Computed values

α-Ga₄GeO₈ by an optimally tuned hybrid (PBE-based, with a spin-orbit correction) → calculated energy difference ΔEg between the smallest direct and fundamental band gaps using the optimally tuned (OT) hybrid 0.02 eV
orthorhombic lanthanum yttriate (Pnma, No. 62) by an optimally tuned hybrid (PBE-based, with a spin-orbit correction) → calculated energy difference ΔEg between the smallest direct and fundamental band gaps using the optimally tuned (OT) hybrid 0.02 eV
Li₇O₂BrCl₂ (I4/mmm, No. 139) by an optimally tuned hybrid (PBE-based, with a spin-orbit correction) → calculated energy difference ΔEg between the smallest direct and fundamental band gaps using the optimally tuned (OT) hybrid 0.26 eV
Ag₂CdSiS₄ (I4̄2m, No. 121) by an optimally tuned hybrid (PBE-based, with a spin-orbit correction) → calculated energy difference ΔEg between the smallest direct and fundamental band gaps using the optimally tuned (OT) hybrid 0.14 eV
trirutile magnesium ditantalate by an optimally tuned hybrid (PBE-based, with a spin-orbit correction) → calculated energy difference ΔEg between the smallest direct and fundamental band gaps using the optimally tuned (OT) hybrid 0.05 eV
magnesium orthogermanate (Fd3̄m, No. 227) by an optimally tuned hybrid (PBE-based, with a spin-orbit correction) → calculated energy difference ΔEg between the smallest direct and fundamental band gaps using the optimally tuned (OT) hybrid 0.00 eV
Ag₂GeTeS₂ (Cc, No. 9) by an optimally tuned hybrid (PBE-based, with a spin-orbit correction) → calculated energy difference ΔEg between the smallest direct and fundamental band gaps using the optimally tuned (OT) hybrid 0.24 eV
HgSb₂O₆ (P3̄1m, No. 162) by an optimally tuned hybrid (PBE-based, with a spin-orbit correction) → calculated energy difference ΔEg between the smallest direct and fundamental band gaps using the optimally tuned (OT) hybrid 0.78 eV
Sr₃GaP₃ (Cmce, No. 64) by an optimally tuned hybrid (PBE-based, with a spin-orbit correction) → calculated energy difference ΔEg between the smallest direct and fundamental band gaps using the optimally tuned (OT) hybrid 0.00 eV
thallium(I) metavanadate (Pbcm, No. 57) by an optimally tuned hybrid (PBE-based, with a spin-orbit correction) → calculated energy difference ΔEg between the smallest direct and fundamental band gaps using the optimally tuned (OT) hybrid 0.06 eV
argentic oxide (P2₁/c, No. 14) by an optimally tuned hybrid (PBE-based, with a spin-orbit correction) → calculated energy difference ΔEg between the smallest direct and fundamental band gaps using the optimally tuned (OT) hybrid 0.25 eV
Rb₂Sn₂Te₃ (P2₁/c, No. 14) by an optimally tuned hybrid (PBE-based, with a spin-orbit correction) → calculated energy difference ΔEg between the smallest direct and fundamental band gaps using the optimally tuned (OT) hybrid 0.33 eV
AgBiF₄ (I4₁/amd, No. 141) by an optimally tuned hybrid (PBE-based, with a spin-orbit correction) → calculated energy difference ΔEg between the smallest direct and fundamental band gaps using the optimally tuned (OT) hybrid 0.07 eV
Sr₃WN₄ (Pmn2₁, No. 31) by an optimally tuned hybrid (PBE-based, with a spin-orbit correction) → calculated energy difference ΔEg between the smallest direct and fundamental band gaps using the optimally tuned (OT) hybrid 0.12 eV
InS (Pnnm) by an optimally tuned hybrid (PBE-based, with a spin-orbit correction) → calculated energy difference ΔEg between the smallest direct and fundamental band gaps using the optimally tuned (OT) hybrid 0.33 eV
petedunnite (CaZnSi₂O₆) by an optimally tuned hybrid (PBE-based, with a spin-orbit correction) → calculated energy difference ΔEg between the smallest direct and fundamental band gaps using the optimally tuned (OT) hybrid 0.20 eV
GeSiS₄ (I4̄, No. 82) by an optimally tuned hybrid (PBE-based, with a spin-orbit correction) → calculated energy difference ΔEg between the smallest direct and fundamental band gaps using the optimally tuned (OT) hybrid 0.19 eV
Pb₂Pa₂O₇ (P1, No. 1) by an optimally tuned hybrid (PBE-based, with a spin-orbit correction) → calculated energy difference ΔEg between the smallest direct and fundamental band gaps using the optimally tuned (OT) hybrid 0.05 eV
NaSbSe2 (R-3m) by an optimally tuned hybrid (PBE-based, with a spin-orbit correction) → calculated energy difference ΔEg between the smallest direct and fundamental band gaps using the optimally tuned (OT) hybrid 0.21 eV
GaSiTe (R-3m) by an optimally tuned hybrid (PBE-based, with a spin-orbit correction) → calculated energy difference ΔEg between the smallest direct and fundamental band gaps using the optimally tuned (OT) hybrid 0.67 eV
Sr₃SbBO₃ (P6₃/mmc, No. 194) by an optimally tuned hybrid (PBE-based, with a spin-orbit correction) → calculated energy difference ΔEg between the smallest direct and fundamental band gaps using the optimally tuned (OT) hybrid 0.16 eV
ZrS3 (P21/m) by an optimally tuned hybrid (PBE-based, with a spin-orbit correction) → calculated energy difference ΔEg between the smallest direct and fundamental band gaps using the optimally tuned (OT) hybrid 0.08 eV
monoclinic fergusonite lutetium orthoniobate by an optimally tuned hybrid (PBE-based, with a spin-orbit correction) → calculated energy difference ΔEg between the smallest direct and fundamental band gaps using the optimally tuned (OT) hybrid 0.13 eV
CaAl2Si2-type BaCd2As2 (P-3m1) by an optimally tuned hybrid (PBE-based, with a spin-orbit correction) → calculated energy difference ΔEg between the smallest direct and fundamental band gaps using the optimally tuned (OT) hybrid 0.00 eV